[r²SCAN] Heusler Co2MnGa (Fm-3m), indium at the manganese position (In_{Mn}), 1 in 8: a = 5.729 angstrom, mean distance between the dopant and its 8 nearest neighbours = 2.523 angstrom, volume change per atom = 2.764 %
[SevenNet-l3i5 (machine-learned potential)] tetragonal SrBe2PAs (I4mm): min. optical phonon freq. at Γ (imag. as negative) = 84.67 cm-1
[HSE06] orthorhombic CdHg3SeTe3 (Amm2), neutral interstitial selenium (Se_{i}), 32-atom cell, from the pure elements (remark: doubtful: it includes the strain energy of another functional's geometry): formation energy = 1.37 eV
[PBEsol] cubic TaMnRuGa(110) slab (F-43m), 6.4 Å film: magnetization M = 0.52 μB per atom
[rev-vdW-DF2] tetragonal BaScAu(100) slab (P4/nmm), 7.2 Å film (remark: doubtful: it includes the strain energy of another functional's geometry): surface energy σ = 0.84 J/m^2
[BEEF-vdW] eta-AuSn4 (Ccce): DOS near EF (about ±0.4 eV) = 0.449 states/eV per atom
[rev-vdW-DF2] monoclinic Mg3ZnAl (C2/m) (remark: doubtful: it includes the strain energy of another functional's geometry): ΔEf = 0.00 eV per atom
[PET-OMat-S (machine-learned potential)] Fe3Pt (P63/mmc), (10-10) surface, 11.2 Å film: surface energy σ = 1.94 J/m^2
[GW (G0W0 from PBEsol)] SrCaTi2O6 (I-42m), neutral Sr-on-Ca antisite, 40-atom cell: calculated maximum bandgap in the neighbourhood of the Fermi energy = 3.856 eV, calculated electronic gap between occupied and empty levels = 3.856 eV
[HSE06] monoclinic NaLiZnSe2 (C2/m): shortest nearest-neighbor distance = 2.481 angstrom
[r²SCAN] rhombohedral LaIrAs2(11-20) slab (R-3m), 4.1 Å film: ⟨dNN⟩ = 2.554 angstrom, slab thickness between the outermost nuclei = 2.429 angstrom, shortest nearest-neighbor distance = 2.406 angstrom
[PET-OMat-S (machine-learned potential)] monoclinic HfZr5N5 (C2/m): min. optical phonon freq. at Γ (imag. as negative) = 134.1 cm-1
[LDA] monoclinic SnPb6GeSe8 (Cm) (remark: doubtful: it includes the strain energy of another functional's geometry): Pb3GeSe4–SnPb3Se4 mixing energy (C2/m endmembers as reference) = -0.075 meV/atom
[PBEsol] EuPd3 (Pm-3m), (111) surface, 7.1 Å film: surface energy σ = 1.28 J/m^2
[PBEsol] orthorhombic TiHf2NbO8 (Cmmm): bulk modulus K = 219 GPa
[r2SCAN+D3(BJ)-ATM] Ga2Al3N5 (R3m), neutral Ga vacancy (site 1 of 2), 40-atom cell, from the pure elements (remark: doubtful: it includes the strain energy of another functional's geometry): formation energy = 7.38 eV
[HSE06] monoclinic In2Ga4PAs5 (Cm), tin at the indium position (Sn_{In}) (next to 2 As and 2 P), 1 in 6: calculated maximum bandgap in the neighbourhood of the Fermi energy = 0.717 eV, calculated electronic gap between occupied and empty levels = 0.000 eV
[GAM] monoclinic Au4Cu5Zn(010) slab (C2/m), 7.7 Å film: work function Φ = 4.45 eV
[MS-PBEl] Ta5Ru (P4/mmm), (110) surface, 11.3 Å film (remark: doubtful: it includes the strain energy of another functional's geometry): surface energy σ = 2.70 J/m^2
[r²SCAN] monoclinic Pb2SeTe(010) slab (C2/m), 17.8 Å film: surface energy σ = 0.29 J/m^2
[HSE06] tetragonal HfZrMoZn(110) slab (P4mm), 9.5 Å film: calculated electronic band gap = 0.00 eV
[PBEsol] orthorhombic Sr2PtZn(010) slab (Amm2), 6.7 Å film (remark: doubtful): DOS near EF (about ±0.2 eV) = 0.534 states/eV per atom
[LDA] trigonal TiPtS3Te (P3m1) (remark: doubtful: it includes the strain energy of another functional's geometry): ΔEf = -0.83 eV per atom
[r²SCAN] cubic NbCo4Cu (F-43m), neutral cobalt antisite on the niobium site (Co_{Nb}), 24-atom cell: DOS near EF (about ±0.4 eV) = 0.939 states/eV per atom, spin polarization near the Fermi level = -53.42 %, net μ_spin per cell = 27.6 μ_B, maximum atom-resolved spin moment = 2.153 μ_B
[r²SCAN] orthorhombic Ti5Co6Cu (Immm): ΔEf = -0.25 eV per atom
[r²SCAN] orthorhombic TiSnS3Se (Imm2), arsenic at the selenium position (As_{Se}), 1 in 6: substitution energy E_sub = 1.36 eV
[PET-OMAD-S (machine-learned potential)] Sr2AlGeP (P21/m), (010) surface, 12.7 Å film: surface energy σ = 0.83 J/m^2
[r²SCAN] tetragonal ZrNb2Mo(110) slab (P4/mmm), 9.1 Å film: work function Φ = 4.27 eV
[PET-OMAD-S (machine-learned potential)] hexagonal CaZnSn(10-10) slab (P6_3mc), 12.0 Å film: surface energy σ = 1.21 J/m^2
[PBEsol] tetragonal Rb2MgCl2Br2(100) slab (I4/mmm), 7.5 Å film: E_vac − E_VBM = 5.64 eV
[r²SCAN] triclinic Al3GaSe2S2Te2 (P1) (remark: doubtful: two programs disagree under PBEsol): ⟨dNN⟩ = 2.374 angstrom
[r2SCAN+rVV10] tetragonal YScSn (P4/nmm) (remark: doubtful: it includes the strain energy of another functional's geometry): ΔEf = -0.80 eV per atom